Simulation summary

When AgH4GaO4 (space group P2/m) (at 1 GPa) is calculated with HSE06@PBE, the calculated smallest direct gap is 2.847 eV.
When Ga2CdTe4 (space group I-4, #82) (lattice parameters set to CdIn2Te4 values) is calculated with DFT (LDA), the calculated smallest direct gap is 0.918 eV.
When tetragonal perovskite TiBaO3 (+0.75% biaxial strain parallel to (001)) is calculated with GW (G₀W₀@PBEsol), the calculated smallest direct gap is 3.631 eV. When unstrained TiBaO3 (P4mm) is measured, the smallest direct gap is 3.05 eV (298 K, optical absorption).
When cubic WO3 ([110] axis strained uniaxially by -2%) is calculated with vdW-DF-C09, the calculated smallest direct gap is 1.444 eV. When unstrained WO3 (P21/c) is measured, the smallest direct gap is 3.5 eV (direct optical gap, photoelectrochemical).